Calculated properties

Formula & Space group & System & Method & Remark & Result \\
\hline
a-InGaZnO$_{4}$ & - & In atom (with a share of the trapped electrons; neighbours O at 2.18, 2.48 and 2.50 Å; nearest metal Zn at 3.24 Å; 2.26 Å from the defect) at an O vacancy holding two H (charge 0; as one H on metal and a hydroxyl; the missing O was bonded to 3 In; nearest metals In at 2.0 Å, In at 2.2 Å, In at 2.3 Å, Zn at 3.0 Å and In at 3.2 Å) & HSE06 ΔSCF on r²SCAN geometries & not checked against measurements; a learned potential made the glass; includes a lasting rearrangement of the glass & core-level In 3d binding-energy shift (relative to its element's mean in the defect-free film) -0.55 eV \\
amorphous In-Ga-Zn oxide (In:Ga:Zn = 2:3:1) & - & In atom (neighbours O at 2.08, 2.11, 2.13, 2.13, 2.38 and 2.41 Å; nearest metal Ga at 3.05 Å), defect-free, quenched sample 5 & r²SCAN ΔSCF & not checked against measurements; a learned potential made the glass & core-level In 3d binding-energy shift (relative to its element's mean in the defect-free film) 0.05 eV \\
In-Ga-Zn oxide (amorphous, 10:1:1 metal atomic ratio) & - & In atom (with a share of the trapped electrons; neighbours O at 2.15, 2.16, 2.26 and 2.28 Å; nearest metal In at 3.10 Å; 4.09 Å from the defect) at interstitial H (charge -1; as a hydroxyl; nearest metals In at 2.7 Å, In at 2.8 Å, Zn at 2.9 Å, In at 3.2 Å and In at 3.3 Å) & HSE06 ΔSCF on r²SCAN geometries & not checked against measurements; a learned potential made the glass; it may ionize in a larger cell; metals trap two of the electrons, and in HSE06 such forms are almost never as stable as charge +1; without the cell's charged background, about 0.2 eV higher per unit of positive charge & core-level In 3d binding-energy shift (relative to its element's mean in the defect-free film) -0.17 eV \\
CuAu-I ordered InGaAs2 & P-4m2 & S on As's site next to interstitial H, In and Ga in alternate (001) planes (the real alloy is mostly random), charge 0, atom: In with 1 S at 2.57 Å and 3 As at 2.61 to 2.63 Å, 2.6 Å from the defect & PBEsol ΔSCF on r²SCAN geometries & such values missed their lab check, which had only other elements; one k-point can split like atoms by about 0.3 eV & core-level In 3d binding-energy shift (relative to the perfect crystal) 0.24 eV \\
a-SiO$_{2}$-coated a-InGaZnO$_{4}$ & - & In atom (bonded to 4 O at 2.02 to 2.19 Å and 1 N at 2.28 Å; bonded to the added N; 0.1 Å into the amorphous InGaZnO4 from the interface) at an O vacancy with added N (charge +1; 0.3 Å into the amorphous InGaZnO4 from the interface) in a stack & HSE06 ΔSCF & atoms' shifts narrowly missed their lab check; one small model of the interface; includes a wider rearrangement of the stack & core-level In 3d binding-energy shift (relative to the same atom without the defect) 0.16 eV \\
amorphous InZnO_x (In/Zn = 1/3) & - & In atom (with a share of the trapped electrons; neighbours O at 2.12, 2.15, 2.17 and 2.33 Å; nearest metal In at 2.86 Å; 2.04 Å from the defect) at an O vacancy (charge 0; the missing O was bonded to 3 In and 1 Zn; nearest metals In at 1.8 Å, In at 2.0 Å, Zn at 2.5 Å, In at 2.7 Å and In at 3.5 Å) & HSE06 ΔSCF on r²SCAN geometries & not checked against measurements; a learned potential made the glass; it may ionize in a larger cell & core-level In 3d binding-energy shift (relative to its element's mean in the defect-free film) -0.29 eV \\
amorphous InZnO_x (In/Zn = 1/1) & - & In atom (with a share of the trapped electrons; neighbours O at 2.07, 2.10 and 2.19 Å; nearest metal In at 2.92 Å; 1.41 Å from the defect) at an O vacancy (charge 0; the missing O was bonded to 4 In; nearest metals In at 1.4 Å, In at 2.0 Å, In at 2.4 Å, In at 2.5 Å and Zn at 3.3 Å) & LAK ΔSCF on r²SCAN geometries & not checked against measurements; a learned potential made the glass & core-level In 3d binding-energy shift (relative to its element's mean in the defect-free film) -0.01 eV \\
amorphous InGaO_x (In/Ga = 2/1) & - & In atom (with a share of the trapped electrons; neighbours O at 2.12, 2.16, 2.24 and 2.29 Å; nearest metal In at 3.07 Å; 1.69 Å from the defect) at an O vacancy (charge 0; the missing O was bonded to 4 In; nearest metals In at 1.7 Å, In at 1.9 Å, In at 2.3 Å, In at 2.4 Å and Ga at 3.5 Å) & LAK ΔSCF on r²SCAN geometries & not checked against measurements; a learned potential made the glass; it may ionize in a larger cell & core-level In 3d binding-energy shift (relative to its element's mean in the defect-free film) -0.14 eV \\
a-In$_{2}$O$_{3}$ & - & metal with a share of the trapped electrons at an O vacancy (charge 0) & LAK ΔSCF on r²SCAN geometries & not checked against measurements; a learned potential made the glass; most sites may ionize in a larger cell; some sites aren't minima in HSE06; some sites include a lasting rearrangement of the glass & core-level In 3d binding-energy shift (relative to its element's mean in the defect-free film, mean over 37 sites where that is In) -0.31 eV; core-level In 3d binding-energy shift (relative to its element's mean in the defect-free film, lowest of 37 sites where that is In) -0.94 eV; core-level In 3d binding-energy shift (relative to its element's mean in the defect-free film, highest of 37 sites where that is In) 0.21 eV; scatter (1σ) of the core-level In 3d binding-energy shift (over 37 sites where that is In) 0.22 eV; core-level In 3d binding-energy shift (relative to its element's mean in the defect-free film, mean over the 5 sites where it's bonded to 3 O) -0.45 eV; core-level In 3d binding-energy shift (relative to its element's mean in the defect-free film, mean over the 21 sites where it's bonded to 4 O) -0.28 eV \\
overlayer of HfO$_{2}$ on (001)-oriented InP terminated by indium atoms & - & In atom (bonded to 2 O at 2.06 to 2.32 Å and 2 P at 2.52 to 2.55 Å; 2.6 Å from the defect's centre; 0.8 Å into the InP from the interface) at interstitial H (charge +1; at the interface) in a stack & PBEsol ΔSCF on HSE06 geometries & atoms' shifts narrowly missed their lab check; one small model of the interface & core-level In 3d binding-energy shift (relative to the same atom without the defect) 0.31 eV; initial-state part of the In 3d shift (relative to the same atom without the defect) 0.38 eV; final-state (screening) part of the In 3d shift (relative to the same atom without the defect) -0.07 eV \\
amorphous InZnO_x (In/Zn = 1/2) & - & In atom (with a share of the trapped electrons; neighbours O at 2.10, 2.13, 2.17 and 2.18 Å; nearest metal In at 2.91 Å; 2.94 Å from the defect) at interstitial H (charge -1; as a hydroxyl; nearest metals Zn at 2.5 Å, Zn at 2.6 Å, Zn at 2.7 Å, Zn at 2.8 Å and Zn at 2.9 Å) & r²SCAN ΔSCF & not checked against measurements; a learned potential made the glass; it may ionize in a larger cell; metals trap two of the electrons, and in HSE06 such forms are almost never as stable as charge +1; includes a lasting rearrangement of the glass; without the cell's charged background, about 0.2 eV higher per unit of positive charge & core-level In 3d binding-energy shift (relative to its element's mean in the defect-free film) -0.36 eV \\
amorphous HfO2 on amorphous InGaZnO4 & - & In atom (bonded to 4 O at 2.16 to 2.34 Å and 1 Ga at 2.77 Å; 1.9 Å from the defect's centre; 6.3 Å into the amorphous InGaZnO4 from the other interface) at an O vacancy (charge 0; 6.3 Å into the amorphous InGaZnO4 from the interface) in a stack & r²SCAN ΔSCF on HSE06 geometries & atoms' shifts narrowly missed their lab check; one small model of the interface; includes a wider rearrangement of the stack & core-level In 3d binding-energy shift (relative to the mean line inside the amorphous InGaZnO4 without the defect) 0.04 eV \\
a-HfO$_{2}$-coated a-In$_{2}$O$_{3}$ & - & In atom (bonded to 6 O at 2.11 to 2.32 Å; 4.3 Å from the defect's centre; 2.1 Å into the amorphous In2O3 from the interface) at an In vacancy with added 3 H (charge +6; 3.0 Å into the amorphous In2O3 from the interface) in a stack & HSE06 ΔSCF & atoms' shifts narrowly missed their lab check; one small model of the interface; includes a wider rearrangement of the stack; an unsure alignment & core-level In 3d binding-energy shift (relative to the same atom without the defect) 1.08 eV \\
In-Ga-Zn oxide (amorphous, 4:1:1 metal atomic ratio) & - & In atom (with a share of the trapped electrons; neighbours O at 2.13, 2.19, 2.21 and 2.24 Å; nearest metal In at 2.87 Å; 4.19 Å from the defect) at interstitial H (charge -1; as a hydroxyl; nearest metals In at 2.5 Å, In at 2.5 Å, Zn at 2.5 Å, In at 2.8 Å and In at 3.0 Å) & LAK ΔSCF on r²SCAN geometries & not checked against measurements; a learned potential made the glass; metals trap two of the electrons, and in HSE06 such forms are almost never as stable as charge +1; includes a lasting rearrangement of the glass; without the cell's charged background, about 0.2 eV higher per unit of positive charge & core-level In 3d binding-energy shift (relative to its element's mean in the defect-free film) -0.07 eV \\
In-Ga-Zn oxide (amorphous, 4:2:3 metal atomic ratio) & - & nearest metal to an H on metal at an O vacancy holding one H (charge -1; with two electrons trapped on metals) & r²SCAN ΔSCF & not checked against measurements; a learned potential made the glass; without the cell's charged background, about 0.2 eV higher per unit of positive charge; most sites may ionize in a larger cell; some sites include a lasting rearrangement of the glass; most sites are probably less stable than at charge +1 & core-level In 3d binding-energy shift (relative to its element's mean in the defect-free film, mean over 6 sites where that is In) 0.13 eV; core-level In 3d binding-energy shift (relative to its element's mean in the defect-free film, lowest of 6 sites where that is In) -0.28 eV; core-level In 3d binding-energy shift (relative to its element's mean in the defect-free film, highest of 6 sites where that is In) 0.53 eV \\
In-Ga-Zn oxide (amorphous, 3:2:1 metal atomic ratio) & - & In atom (with a share of the trapped electrons; neighbours O at 2.12, 2.12, 2.17 and 2.45 Å; nearest metal In at 2.90 Å; 1.69 Å from the defect) at an O vacancy with one H 2.8 Å away (charge -1; as H on metal; the missing O was bonded to 4 In; the metals nearest to the vacant site are In at 1.7 Å, In at 2.0 Å, In at 2.2 Å, In at 2.4 Å and Ga at 3.4 Å) & HSE06 ΔSCF on r²SCAN geometries & not checked against measurements; a learned potential made the glass; it may ionize in a larger cell; metals trap two of the electrons, and in HSE06 such forms are almost never as stable as charge +1; without the cell's charged background, about 0.2 eV higher per unit of positive charge & core-level In 3d binding-energy shift (relative to its element's mean in the defect-free film) -0.75 eV \\